Calculated properties

Compound	Symmetry	System	Theory	Electronic DOS in a window of about ±0.2 eV centered on the Fermi energy [states/eV per atom]	Strain energy [meV/atom]	Average in-plane stress (tensile positive) [GPa]
rhombohedral TaW$_4$	#166	+2% biaxial strain in the (11-20) plane	HSE06 hybrid DFT	0.316	18.32	9.050